Relaxed structures from a DFT study of interstitial C near the interface of Al2O3 on 4H-SiC(0001)

They can include metastable forms and reference structures, such as a clean host or a free molecule. Learned potentials proposed many of the starting structures, and made any amorphous part.

A periodic cell (Al50C76H4O81Si75, charge +2), relaxed in r2SCAN:
286
Lattice="11.0974 0 0 -0.4268 11.0892 0 0.2194 0.2714 24.2736" pbc="T T T"
C 8.158 0.791 0.13
C 10.302 3.072 0.236
C 7.291 3.738 0.232
C 4.256 4.43 0.187
C 6.462 6.649 0.238
C 0.419 8.203 0.214
C 5.566 9.623 0.188
C 0.038 0.085 0.301
C 5.15 1.508 0.323
C 3.406 7.499 0.274
C 8.658 8.909 0.266
C 2.566 10.467 0.3
C 2.189 2.329 0.387
C 1.268 5.229 0.394
C 9.436 5.972 0.44
Si 6.463 0.26 0.81
Si 8.582 2.513 0.805
Si 4.716 6.179 0.771
Si 6.87 8.393 0.798
Si 0.434 1.833 0.895
Si 5.583 3.261 0.85
Si 7.707 5.441 0.916
Si 1.68 7.007 0.875
Si 3.901 9.196 0.902
Si 0.849 9.89 0.896
Si 8.978 10.677 0.862
Si 3.467 1.064 0.993
Si 2.613 4.046 1.015
Si 9.892 7.692 0.993
Si 10.679 4.732 1.067
C 6.441 0.287 2.735
C 8.572 2.51 2.741
C 4.707 6.214 2.715
C 6.88 8.429 2.723
C 3.443 1.048 2.839
C 0.463 1.793 2.793
C 5.573 3.257 2.761
C 7.704 5.46 2.803
C 1.721 6.957 2.785
C 3.861 9.191 2.781
C 0.884 9.916 2.79
C 8.995 10.658 2.766
C 2.589 4.013 2.862
C 10.688 4.729 2.898
C 9.854 7.697 2.851
Si 1.726 0.547 3.428
Si 9.839 1.291 3.404
Si 6.863 2.017 3.372
Si 3.884 2.778 3.443
Si 8.966 4.222 3.443
Si 5.989 4.983 3.393
Si 3.017 5.749 3.421
Si 8.133 7.193 3.413
Si 5.157 7.936 3.36
Si 2.156 8.68 3.416
Si 10.269 9.43 3.428
Si 7.288 10.153 3.384
Si 4.315 10.899 3.415
Si 0.88 3.5 3.471
Si 0.029 6.467 3.467
C 1.726 0.542 5.326
C 9.837 1.287 5.313
C 6.85 2.016 5.289
C 3.87 2.764 5.333
C 8.974 4.229 5.334
C 5.989 4.979 5.299
C 3.01 5.731 5.32
C 0.021 6.458 5.348
C 8.128 7.196 5.311
C 5.146 7.935 5.277
C 2.153 8.675 5.315
C 10.265 9.426 5.324
C 7.277 10.151 5.295
C 4.293 10.893 5.311
C 0.878 3.495 5.352
Si 6.425 0.294 5.92
Si 3.437 1.035 5.932
Si 0.445 1.77 5.948
Si 8.547 2.507 5.937
Si 5.582 3.253 5.927
Si 2.588 4 5.941
Si 7.697 5.472 5.93
Si 4.721 6.215 5.921
Si 1.725 6.951 5.947
Si 9.834 7.696 5.939
Si 6.848 8.426 5.918
Si 3.865 9.164 5.918
Si 0.875 9.904 5.941
Si 8.979 10.651 5.932
Si 10.684 4.728 5.955
C 6.404 0.287 7.821
C 3.427 1.034 7.836
C 0.442 1.764 7.846
C 8.537 2.504 7.837
C 5.58 3.251 7.83
C 2.584 3.994 7.835
C 10.681 4.723 7.847
C 7.704 5.474 7.821
C 4.721 6.208 7.814
C 1.715 6.938 7.837
C 9.832 7.697 7.828
C 6.841 8.421 7.812
C 3.853 9.158 7.822
C 0.874 9.893 7.842
C 8.971 10.648 7.832
Si 5.136 1.529 8.442
Si 2.149 2.276 8.445
Si 4.298 4.485 8.439
Si 3.426 7.421 8.431
Si 5.565 9.642 8.443
Si 2.577 10.394 8.447
Si 8.098 0.777 8.454
Si 10.244 2.991 8.454
Si 7.282 3.766 8.463
Si 1.294 5.212 8.463
Si 9.405 5.977 8.459
Si 6.428 6.697 8.456
Si 0.437 8.167 8.473
Si 8.54 8.917 8.45
Si 10.687 11.119 8.456
C 4.303 4.476 10.338
C 9.421 5.994 10.341
C 3.408 7.398 10.316
C 8.528 8.921 10.341
C 5.544 9.621 10.345
C 8.053 0.764 10.365
C 5.114 1.539 10.37
C 2.147 2.29 10.383
C 10.222 2.976 10.352
C 7.287 3.784 10.387
C 1.292 5.191 10.375
C 6.434 6.689 10.355
C 0.444 8.158 10.398
C 2.582 10.395 10.39
C 10.689 11.101 10.361
Si 3.403 1.047 10.882
Si 0.422 1.756 10.909
Si 8.501 2.486 10.921
Si 5.593 3.272 10.935
Si 4.73 6.205 10.94
Si 3.852 9.091 10.893
Si 8.939 10.64 10.916
Si 6.331 0.243 10.986
Si 2.61 4.027 10.967
Si 10.657 4.723 10.958
Si 7.751 5.528 11.044
Si 1.716 6.898 10.966
Si 9.809 7.714 10.995
Si 6.828 8.403 11.001
Si 0.88 9.871 10.995
H 0.498 1.69 12.397
H 4.695 6.195 12.431
O 10.575 4.7 12.547
O 5.998 0.192 12.612
O 8.378 2.42 12.588
O 5.614 3.227 12.616
O 2.832 4.145 12.649
O 1.825 6.848 12.641
O 6.803 8.302 12.623
O 3.8 8.965 12.554
O 8.979 10.719 12.558
O 7.97 5.694 12.691
O 9.661 7.919 12.662
O 0.998 9.722 12.657
O 3.264 1.329 12.784
Al 7.999 7.413 13.597
Al 2.132 8.396 13.644
Al 4.611 10.176 13.574
Al 9.506 1.092 13.729
C 2.345 1.177 13.723
Al 4.121 3.211 13.669
Al 9.315 4.208 13.666
Al 9.93 9.448 13.719
Al 6.9 2.438 13.843
Al 2.537 5.511 13.936
O 10.301 2.663 14.105
O 10.381 11.118 14.404
O 2.284 2.25 14.468
O 7.921 1.05 14.61
O 7.745 3.818 14.628
O 2.94 9.915 14.559
Al 0.994 10.618 14.582
O 5.162 2.092 14.686
O 8.534 8.934 14.656
O 3.989 4.593 14.803
O 2.884 7.106 14.757
O 0.46 8.836 14.775
Al 0.625 2.997 15.023
O 1.253 4.67 14.969
O 9.765 5.267 15.076
O 5.36 10.238 15.193
O 7.578 6.813 15.277
Al 7.927 5.154 15.806
Al 6.761 11.18 15.846
Al 0.113 5.582 16.029
Al 3.915 9.578 16.137
Al 4.803 1.494 16.292
Al 8.107 8.39 16.293
Al 4.48 4.495 16.502
Al 2.842 7.192 16.527
O 0.691 10.759 16.481
O 11.07 2.446 16.59
O 0.979 6.963 16.631
Al 0.379 8.667 16.662
O 6.277 4.412 16.806
O 6.446 1.41 16.905
O 4.553 7.975 16.877
O 2.353 8.922 16.866
O 3.538 11.17 16.907
O 7.428 10.047 16.98
O 9.703 8.478 17.144
O 4.051 2.85 17.16
O 8.933 5.108 17.349
O 3.252 5.582 17.323
Al 0.295 0.96 17.494
O 0.379 4.757 17.648
Al 6.9 2.964 17.751
Al 10.086 3.614 17.773
O 7.29 7.457 17.756
Al 1.991 10.524 17.773
O 8.591 2.641 18.045
O 1.905 1.146 18.301
Al 5.63 7.786 18.282
Al 8.655 6.505 18.407
Al 1.893 5.206 18.477
O 9.73 11.257 18.506
Al 3.301 2.175 18.628
O 0.58 9.115 18.575
Al 7.122 10.341 18.738
O 5.543 9.512 18.905
Al 9.91 9.115 19.004
O 10.672 2.648 19.218
O 2.387 3.595 19.248
O 2.699 10.06 19.297
Al 9.201 1.476 19.384
O 6.183 3.481 19.38
O 9.836 7.273 19.446
O 7.41 0.861 19.537
O 4.63 1.21 19.463
O 5.353 6.476 19.563
O 8.2 9.327 19.63
O 1.694 6.493 19.708
Al 4.303 10.482 19.709
O 8.138 5.528 19.789
Al 1.797 8.481 19.813
Al 6.477 5.141 19.989
Al 1.015 2.874 20.154
Al 5.919 2.077 20.488
O 3.414 8.205 20.575
O 10.214 9.725 20.944
O 1.533 1.379 21.026
Al 9.436 6.309 20.957
Al 4.4 6.939 21.115
O 9.637 1.188 21.189
O 0.659 4.221 21.198
Al 8.524 9.206 21.43
Al 11.168 0.28 21.493
Al 1.491 5.852 21.462
O 1.372 9.115 21.505
O 4.511 10.375 21.465
O 4.41 2.576 21.603
O 3.402 5.5 21.618
O 8.275 7.419 21.726
O 7.206 2.357 21.806
O 6.443 5.164 21.812
O 11.019 6.872 21.761
O 5.728 7.916 21.876
O 9.242 4.711 22.036
O 7.274 10.392 21.962
Al 2.981 1.451 22.145
Al 3.022 9.356 22.062
Al 8.276 0.969 22.385
Al 7.653 3.974 22.546
Al 0.002 8.547 22.541
Al 5.765 9.635 22.5
Al 3.917 4.085 22.63
Al 6.878 6.809 22.589
Al 10.832 4.215 22.757
O 2.736 10.967 23.048
O 0.386 0.374 23.148
O 3.488 8.017 23.107
O 9.368 9.174 23.123
O 2.587 2.828 23.183
O 1.216 5.262 23.238
H 5.344 1.771 23.503
H 9.707 6.29 23.626

A periodic cell (Al50C76H4O81Si75), relaxed in r2SCAN:
286
Lattice="11.0974 0 0 -0.4268 11.0892 0 0.2194 0.2714 24.2736" pbc="T T T"
C 8.152 0.777 0.125
C 10.3 3.055 0.216
C 7.289 3.726 0.213
C 4.254 4.417 0.175
C 6.457 6.635 0.225
C 0.412 8.182 0.216
C 5.56 9.608 0.179
C 0.031 0.07 0.293
C 5.149 1.494 0.314
C 3.401 7.491 0.264
C 8.654 8.892 0.259
C 2.559 10.456 0.283
C 2.186 2.314 0.376
C 1.265 5.209 0.371
C 9.434 5.956 0.426
Si 6.46 0.244 0.804
Si 8.581 2.499 0.791
Si 5.582 3.248 0.839
Si 4.713 6.167 0.761
Si 6.866 8.379 0.787
Si 0.433 1.817 0.885
Si 7.705 5.428 0.901
Si 1.679 6.989 0.864
Si 3.897 9.184 0.894
Si 0.847 9.875 0.885
Si 8.974 10.662 0.856
Si 3.466 1.05 0.98
Si 2.612 4.031 1.002
Si 10.679 4.715 1.047
Si 9.888 7.674 0.991
C 6.448 0.272 2.724
C 8.58 2.497 2.725
C 5.582 3.244 2.747
C 4.713 6.201 2.703
C 6.887 8.415 2.71
C 3.451 1.034 2.825
C 0.471 1.779 2.78
C 2.597 3.999 2.848
C 7.712 5.447 2.788
C 1.73 6.94 2.773
C 9.861 7.68 2.843
C 3.868 9.178 2.77
C 0.893 9.901 2.777
C 9.002 10.643 2.755
C 10.698 4.714 2.88
Si 1.736 0.533 3.42
Si 9.85 1.278 3.395
Si 6.873 2.004 3.364
Si 3.894 2.763 3.435
Si 8.977 4.209 3.432
Si 5.998 4.971 3.385
Si 3.027 5.733 3.416
Si 8.14 7.179 3.405
Si 5.165 7.922 3.353
Si 2.166 8.665 3.409
Si 10.279 9.415 3.418
Si 7.297 10.137 3.376
Si 4.323 10.885 3.409
Si 0.89 3.486 3.462
Si 0.041 6.451 3.46
C 1.745 0.529 5.311
C 9.858 1.274 5.298
C 6.87 2.003 5.275
C 3.888 2.75 5.318
C 0.898 3.482 5.339
C 8.995 4.218 5.319
C 6.007 4.969 5.285
C 3.03 5.714 5.311
C 0.043 6.443 5.337
C 8.145 7.184 5.297
C 5.163 7.921 5.265
C 2.172 8.659 5.303
C 10.285 9.411 5.305
C 7.296 10.135 5.277
C 4.31 10.88 5.297
Si 6.445 0.277 5.911
Si 3.457 1.022 5.932
Si 0.469 1.757 5.947
Si 8.57 2.495 5.928
Si 5.6 3.242 5.92
Si 2.608 3.983 5.942
Si 7.717 5.46 5.921
Si 4.74 6.202 5.921
Si 1.75 6.936 5.947
Si 9.854 7.683 5.929
Si 6.866 8.413 5.914
Si 3.885 9.151 5.917
Si 0.895 9.89 5.934
Si 9.001 10.636 5.92
Si 10.708 4.713 5.952
C 6.438 0.269 7.795
C 3.459 1.019 7.818
C 0.478 1.753 7.836
C 8.571 2.492 7.817
C 5.607 3.243 7.808
C 2.612 3.974 7.828
C 10.715 4.709 7.837
C 7.733 5.463 7.802
C 4.745 6.197 7.81
C 1.751 6.924 7.832
C 9.86 7.683 7.808
C 6.866 8.409 7.802
C 3.881 9.147 7.81
C 0.901 9.879 7.819
C 9.003 10.634 7.805
Si 8.132 0.76 8.434
Si 5.174 1.513 8.434
Si 7.312 3.753 8.448
Si 4.322 4.47 8.441
Si 9.437 5.964 8.446
Si 3.46 7.42 8.447
Si 8.571 8.906 8.439
Si 5.589 9.632 8.45
Si 10.719 11.108 8.445
Si 2.192 2.251 8.471
Si 10.28 2.976 8.455
Si 1.333 5.195 8.469
Si 6.457 6.681 8.452
Si 0.468 8.154 8.461
Si 2.604 10.384 8.453
C 8.107 0.749 10.32
C 5.18 1.524 10.309
C 10.267 2.964 10.349
C 4.328 4.463 10.333
C 9.46 5.982 10.318
C 6.469 6.67 10.342
C 3.452 7.405 10.34
C 8.565 8.912 10.319
C 5.576 9.613 10.348
C 10.723 11.094 10.334
C 2.206 2.253 10.396
C 7.327 3.775 10.355
C 1.343 5.174 10.377
C 0.478 8.141 10.366
C 2.606 10.387 10.351
Si 0.477 1.737 10.928
Si 8.534 2.467 10.895
Si 5.626 3.248 10.909
Si 10.703 4.715 10.947
Si 4.764 6.19 10.943
Si 3.869 9.121 10.937
Si 8.982 10.635 10.898
Si 6.396 0.247 10.987
Si 3.5 1.019 10.987
Si 2.645 3.977 10.995
Si 7.794 5.51 11.021
Si 1.753 6.892 10.969
Si 9.849 7.705 10.976
Si 6.863 8.393 10.991
Si 0.907 9.863 10.972
H 0.506 1.679 12.412
H 4.734 6.179 12.433
O 8.361 2.37 12.539
O 10.637 4.736 12.535
O 9.028 10.726 12.535
O 6.157 0.202 12.601
O 3.644 1.015 12.641
O 5.652 3.264 12.569
O 1.849 6.862 12.638
O 9.716 7.903 12.635
O 6.883 8.24 12.591
O 3.727 9.161 12.596
O 0.889 9.682 12.627
O 2.838 4.043 12.688
O 8.053 5.663 12.668
Al 4.211 10.745 13.434
Al 9.332 4.331 13.645
Al 8.078 7.426 13.584
Al 9.502 1.103 13.724
Al 4.207 3.154 13.704
Al 2.074 8.489 13.653
Al 10.034 9.47 13.683
Al 6.991 2.495 13.814
Al 2.543 5.504 13.947
O 10.196 2.733 14.07
O 10.35 11.137 14.435
O 7.963 1.09 14.646
O 7.792 3.896 14.598
O 8.623 8.911 14.628
O 2.73 10.026 14.61
O 5.447 2.285 14.717
C 1.933 1.58 14.846
O 4.013 4.638 14.772
O 2.821 7.148 14.758
O 0.423 8.888 14.838
Al 0.931 10.738 14.888
O 3.153 1.941 14.959
Al 0.525 2.971 14.991
O 1.248 4.65 14.973
O 9.778 5.388 15.051
O 5.056 10.68 15.165
O 7.547 6.845 15.252
Al 7.081 0.191 15.815
Al 7.904 5.195 15.796
Al 0.125 5.584 16.022
Al 4.707 1.446 16.111
Al 3.784 9.706 16.11
Al 8.076 8.415 16.24
Al 4.489 4.508 16.466
Al 2.821 7.245 16.515
O 10.888 2.454 16.594
O 0.958 6.967 16.674
Al 0.316 8.661 16.708
O 0.489 10.693 16.693
O 6.288 4.476 16.806
O 4.518 8.087 16.814
O 2.287 8.956 16.924
O 7.302 10.047 16.896
O 6.351 1.405 16.953
O 3.413 11.224 17.047
O 4.132 2.875 17.157
O 9.631 8.458 17.188
O 8.935 5.149 17.326
O 3.261 5.624 17.303
Al 0.163 1.023 17.575
O 0.363 4.737 17.649
Al 6.795 2.968 17.721
O 7.243 7.474 17.726
Al 10.017 3.635 17.766
Al 1.885 10.535 17.877
O 8.496 2.705 18.123
Al 5.587 7.826 18.221
O 1.809 1.208 18.345
Al 1.893 5.205 18.436
Al 8.635 6.555 18.372
Al 3.311 2.157 18.54
O 9.59 11.261 18.542
O 0.522 9.079 18.645
Al 7.075 10.359 18.689
O 5.493 9.528 18.898
Al 9.849 9.129 19.024
O 10.643 2.612 19.19
O 2.404 3.596 19.206
Al 9.109 1.507 19.411
O 6.124 3.492 19.382
O 2.608 10.092 19.404
O 4.576 1.217 19.495
O 5.326 6.494 19.524
O 9.795 7.29 19.467
O 7.342 0.854 19.572
O 8.124 9.325 19.622
O 1.67 6.466 19.703
Al 4.252 10.502 19.69
O 8.11 5.548 19.756
Al 1.741 8.45 19.838
Al 6.45 5.151 19.943
Al 1.029 2.836 20.073
Al 5.893 2.071 20.468
O 3.372 8.186 20.569
Al 9.401 6.298 20.937
O 10.163 9.748 20.927
O 1.499 1.371 21.032
Al 4.384 6.927 21.068
O 9.597 1.215 21.207
O 0.662 4.171 21.166
Al 1.475 5.812 21.432
Al 8.49 9.199 21.415
Al 11.126 0.292 21.49
O 1.331 9.069 21.535
O 4.489 10.355 21.452
O 4.402 2.571 21.619
O 3.396 5.492 21.607
O 8.253 7.41 21.727
O 7.178 2.352 21.805
O 6.429 5.162 21.784
O 10.992 6.834 21.757
O 5.702 7.9 21.86
O 9.23 4.686 22.009
Al 2.994 9.348 22.04
O 7.254 10.379 21.978
Al 2.964 1.448 22.119
Al 8.24 0.963 22.386
Al 7.633 3.968 22.521
Al 5.735 9.618 22.486
Al 3.909 4.074 22.616
Al 6.852 6.796 22.572
Al -0.022 8.5 22.557
Al 10.827 4.176 22.718
O 2.716 10.963 23.032
O 0.36 0.357 23.142
O 3.482 8.032 23.106
O 9.36 9.147 23.115
O 2.573 2.817 23.175
O 1.21 5.234 23.215
H 5.343 1.758 23.493
H 9.707 6.272 23.613

A periodic cell (Al50C76H4O81Si75, charge -2), relaxed in r2SCAN:
286
Lattice="11.0974 0 0 -0.4268 11.0892 0 0.2194 0.2714 24.2736" pbc="T T T"
C 8.145 0.784 0.121
C 10.295 3.069 0.223
C 7.282 3.733 0.212
C 4.249 4.426 0.176
C 6.453 6.643 0.219
C 0.399 8.193 0.211
C 5.552 9.616 0.173
C 0.021 0.079 0.291
C 5.143 1.504 0.313
C 3.397 7.51 0.266
C 8.641 8.9 0.266
C 2.552 10.469 0.261
C 2.18 2.325 0.373
C 1.262 5.225 0.382
C 9.429 5.966 0.428
Si 6.454 0.251 0.798
Si 8.575 2.508 0.788
Si 5.577 3.257 0.839
Si 4.707 6.18 0.757
Si 6.857 8.389 0.785
Si 0.427 1.828 0.882
Si 7.699 5.436 0.897
Si 1.672 7.008 0.86
Si 3.889 9.201 0.888
Si 0.841 9.885 0.873
Si 8.966 10.671 0.855
Si 3.458 1.06 0.971
Si 2.607 4.042 1.001
Si 9.881 7.687 0.99
Si 10.675 4.728 1.052
C 6.444 0.286 2.721
C 8.576 2.511 2.724
C 5.578 3.258 2.747
C 4.709 6.216 2.7
C 6.881 8.428 2.708
C 3.447 1.048 2.819
C 0.467 1.794 2.778
C 2.594 4.013 2.847
C 7.708 5.46 2.784
C 1.727 6.958 2.77
C 9.856 7.695 2.843
C 3.864 9.198 2.767
C 0.89 9.917 2.769
C 8.998 10.659 2.755
C 10.693 4.73 2.883
Si 1.733 0.549 3.418
Si 9.847 1.294 3.398
Si 6.87 2.018 3.364
Si 3.889 2.778 3.435
Si 8.972 4.224 3.433
Si 5.994 4.986 3.384
Si 3.023 5.749 3.413
Si 8.135 7.193 3.405
Si 5.161 7.94 3.35
Si 2.163 8.683 3.405
Si 10.275 9.431 3.416
Si 7.293 10.153 3.375
Si 4.32 10.902 3.41
Si 0.887 3.501 3.464
Si 0.037 6.468 3.46
C 1.744 0.548 5.306
C 9.857 1.295 5.299
C 6.87 2.022 5.271
C 3.886 2.769 5.316
C 0.896 3.501 5.337
C 8.99 4.236 5.317
C 6.005 4.987 5.28
C 3.027 5.733 5.304
C 0.04 6.463 5.333
C 8.141 7.201 5.295
C 5.162 7.941 5.257
C 2.171 8.679 5.296
C 10.28 9.431 5.301
C 7.296 10.156 5.274
C 4.311 10.901 5.296
Si 6.447 0.299 5.917
Si 3.455 1.041 5.936
Si 8.567 2.514 5.936
Si 5.601 3.26 5.922
Si 2.606 4.003 5.947
Si 7.713 5.477 5.928
Si 4.737 6.224 5.917
Si 1.748 6.957 5.944
Si 9.849 7.702 5.932
Si 6.865 8.436 5.915
Si 3.885 9.17 5.916
Si 0.892 9.91 5.931
Si 8.999 10.658 5.926
Si 0.47 1.776 5.952
Si 10.704 4.734 5.952
C 6.446 0.297 7.796
C 3.459 1.039 7.815
C 0.483 1.776 7.835
C 8.57 2.517 7.821
C 5.612 3.263 7.801
C 2.612 4 7.827
C 10.709 4.733 7.828
C 7.728 5.484 7.804
C 4.745 6.223 7.794
C 1.749 6.948 7.82
C 9.854 7.705 7.804
C 6.868 8.439 7.794
C 3.885 9.167 7.799
C 0.897 9.9 7.805
C 9.004 10.662 7.808
Si 5.176 1.535 8.44
Si 4.332 4.496 8.433
Si 6.454 6.715 8.447
Si 3.458 7.441 8.446
Si 8.572 8.936 8.448
Si 2.601 10.397 8.445
Si 8.139 0.79 8.459
Si 2.199 2.275 8.487
Si 10.281 2.999 8.458
Si 7.311 3.774 8.472
Si 1.322 5.224 8.469
Si 9.432 5.985 8.456
Si 0.465 8.176 8.457
Si 5.591 9.663 8.453
Si 10.722 11.131 8.453
C 5.183 1.544 10.303
C 10.277 2.987 10.332
C 4.348 4.496 10.302
C 9.449 6.003 10.322
C 6.464 6.721 10.316
C 3.449 7.424 10.329
C 0.471 8.162 10.342
C 8.572 8.949 10.322
C 5.582 9.657 10.34
C 2.6 10.385 10.319
C 10.735 11.118 10.331
C 8.127 0.789 10.351
C 2.225 2.285 10.414
C 7.325 3.798 10.384
C 1.319 5.212 10.363
Si 0.488 1.764 10.938
Si 8.562 2.51 10.943
Si 5.614 3.265 10.927
Si 4.773 6.222 10.935
Si 3.878 9.14 10.935
Si 9.005 10.667 10.941
Si 6.411 0.288 11
Si 3.506 0.997 10.985
Si 2.654 4.051 10.966
Si 10.682 4.729 10.96
Si 7.767 5.561 11.042
Si 1.744 6.927 10.976
Si 9.849 7.725 10.974
Si 6.866 8.437 10.993
Si 0.91 9.873 10.971
H 0.479 1.705 12.404
H 4.787 6.225 12.416
O 10.551 4.676 12.541
O 6.229 0.287 12.622
O 3.68 0.83 12.587
O 8.476 2.453 12.604
O 5.599 3.235 12.584
O 2.907 4.311 12.583
O 7.921 5.796 12.649
O 1.798 6.91 12.633
O 9.736 7.908 12.621
O 6.896 8.34 12.591
O 3.805 9.146 12.573
O 0.885 9.662 12.611
O 9.095 10.755 12.572
Al 4.272 10.69 13.445
Al 8.078 7.449 13.562
Al 4.042 3.14 13.685
Al 1.984 8.441 13.72
Al 10.162 9.435 13.717
Al 9.606 1.051 13.836
Al 6.899 2.409 13.822
Al 9.466 4.038 13.765
Al 2.538 5.479 13.982
O 2.428 2.467 14.077
O 10.465 2.594 14.189
O 10.514 11.095 14.455
O 7.795 3.798 14.603
O 8.68 8.921 14.62
O 2.736 9.9 14.628
O 7.969 1.055 14.658
O 5.235 2.151 14.675
O 4.015 4.621 14.797
O 2.812 7.101 14.771
O 0.437 8.741 14.817
Al 1.145 10.929 14.943
O 1.272 4.641 15.021
Al 0.931 2.793 15.115
O 9.763 5.266 15.067
O 5.103 10.466 15.11
C 2.458 1.544 15.339
O 7.594 6.849 15.25
Al 7.928 5.166 15.748
Al 6.568 11.263 15.807
Al 0.113 5.501 16.03
Al 4.36 1.451 16.109
Al 3.821 9.608 16.112
Al 8.104 8.423 16.222
Al 4.48 4.49 16.482
Al 2.81 7.173 16.527
O 10.864 2.416 16.669
O 0.939 6.898 16.706
Al 0.346 8.618 16.662
O 0.551 10.58 16.691
O 6.282 4.47 16.778
O 4.536 7.989 16.81
O 6.235 1.37 16.893
O 7.304 10.048 16.892
O 2.31 8.857 16.975
O 9.654 8.467 17.18
O 3.518 11.046 17.19
O 4.205 2.907 17.293
O 8.898 5.117 17.327
O 3.242 5.584 17.34
Al 0.233 0.945 17.483
Al 6.708 2.911 17.654
O 0.31 4.702 17.678
O 7.268 7.477 17.735
Al 9.965 3.578 17.757
Al 1.908 10.445 17.924
O 8.425 2.638 18.065
Al 5.602 7.783 18.204
O 1.802 1.125 18.397
Al 1.838 5.185 18.424
Al 8.638 6.522 18.358
O 9.66 11.265 18.55
Al 3.247 2.16 18.558
O 0.535 9.047 18.673
Al 7.056 10.33 18.671
O 5.497 9.474 18.907
Al 9.861 9.116 18.985
O 2.328 3.577 19.222
O 10.504 2.707 19.308
Al 9.096 1.492 19.37
O 6.136 3.463 19.381
O 4.527 1.222 19.535
O 5.346 6.45 19.51
O 9.782 7.282 19.457
O 2.595 10.053 19.49
O 7.312 0.818 19.573
O 8.153 9.353 19.619
Al 4.246 10.511 19.618
O 1.641 6.436 19.714
O 8.121 5.53 19.766
Al 1.737 8.394 19.846
Al 6.468 5.109 19.922
Al 0.947 2.845 20.084
Al 5.89 2.048 20.448
O 3.367 8.116 20.569
Al 9.395 6.291 20.923
O 1.46 1.387 21.047
Al 4.407 6.88 21.032
O 10.184 9.706 20.979
O 9.566 1.155 21.203
O 0.661 4.175 21.207
Al 1.47 5.808 21.436
Al 8.487 9.195 21.405
O 4.497 10.327 21.41
Al 11.109 0.284 21.483
O 4.404 2.576 21.632
O 3.396 5.48 21.615
O 1.344 9.005 21.552
O 8.251 7.407 21.722
O 7.165 2.335 21.811
O 6.426 5.147 21.779
O 10.968 6.817 21.767
O 5.697 7.869 21.85
O 9.213 4.685 22.028
Al 3.009 9.34 21.985
O 7.239 10.352 21.989
Al 2.955 1.455 22.091
Al 8.221 0.939 22.374
Al 7.624 3.952 22.514
Al -0.048 8.51 22.53
Al 5.713 9.592 22.47
Al 3.909 4.068 22.614
Al 6.854 6.781 22.56
Al 10.813 4.201 22.729
O 2.725 10.97 23.01
O 0.35 0.353 23.142
O 3.511 8.082 23.119
O 9.335 9.142 23.131
O 2.57 2.816 23.176
O 1.207 5.251 23.231
H 5.336 1.77 23.493
H 9.706 6.285 23.614
